We ran HSE06 on As$_{12}$Sb$_{23}$Se$_{65}$ glass (remark: a learned potential made the glass; the network and its density may be an artifact of the potential) and found that its theoretical electronic band gap ignoring tail states is 2.049 eV.
When the TaN/H-terminated diamond(110) interface is calculated with r2SCAN, the interfacial energy is -0.17 J m-2.
We ran r²SCAN+rVV10 on Au$_2$Bi$_6$PtRh (space group P2$_1$/c, monoclinic) and found that its principal EFG component V$_{zz}$ at the Pt site is -7.57 ×10²¹ V/m², its asymmetry parameter of the electric field gradient at Pt is 0.74, its principal EFG component V$_{zz}$ at the Au site is 6.79 ×10²¹ V/m² and its asymmetry parameter of the electric field gradient at Au is 0.84.
We ran r2SCAN on iridium-193 Mössbauer spectra of B$_4$Ir$_3$Sc (space group P6$_3$/m, hexagonal) and found that its iridium quadrupole splitting Δ is 2.67 mm/s, its principal EFG component V$_{zz}$ at the Ir site is 16.1 ×10²¹ V/m² and its asymmetry parameter of the electric field gradient at Ir is 0.67.
When F$_6$IrMg (space group P312, trigonal) is calculated with r2SCAN, the rms displacement of Mg along c at 298 K is 0.082 Å, the rms thermal displacement of Mg atoms normal to the c axis at 298 K is 0.090 Å, the rms displacement of Ir along c at 298 K is 0.072 Å, the rms thermal displacement of Ir atoms normal to the c axis at 298 K is 0.076 Å, the rms displacement of F along c at 298 K is 0.110 Å and the rms thermal displacement of F atoms normal to the c axis at 298 K is 0.106 Å.
We ran r²SCAN + SOC on CCuMnY$_2$ (space group P4/mmm, tetragonal) and found that its Mn orbital magnetic moment (spin quantization axis along c) is 0.003 Bohr magnetons and its m$_L$(Mn) with spins along the a direction is 0.004 Bohr magnetons.
When an antimony atom occupying a germanium lattice site (SbGe) in α-Ga$_4$GeO$_8$ (in the growth regime where the defect forms most readily) is calculated with r²SCAN with HSE06 band edges (remark: further charges may be stable), the formation energy with the Fermi level at midgap is -0.59 eV.
When K2Ir(IO3)6 (space group R-3) is calculated with r2SCAN, the unsigned on-site spin magnetic moment (Ir, w/ SOC) is 0.18 Bohr magnetons.
When ordered Ba$_{0.8}$Sr$_{0.2}$Te (space group R$\bar{3}$m, rhombohedral) is calculated with HSE06 + SOC, the thermopower S (undoped, c direction, 900 K) is -326 μV/K.
When MnO$_6$Rb$_2$Te (space group P$\bar{3}$1c, trigonal) is calculated with r²SCAN + SOC, the m$_{orb}$(Mn) for M ∥ [1 0 $\bar{4}$] is -0.015 Bohr magnetons and the orbital moment μ$_L$ of Mn for spins parallel to [1 0 0.04] is -0.016 Bohr magnetons.
We ran r2SCAN on Ca$_2$GaIr$_3$ (space group R$\bar{3}$m, rhombohedral) and found that its magnitude of e²qQ/h at the Ir site is 520 MHz and its highest pure quadrupole resonance frequency of iridium is 263 MHz.
When the 197Au Mössbauer spectrum of BaAuSn4 (space group Cmcm) is calculated with r2SCAN, the gold quadrupole splitting Δ is -0.63 mm/s, the principal EFG component V$_{zz}$ at the Au site is -5.81 ×10²¹ V/m² and the asymmetry parameter of the electric field gradient at Au is 0.33.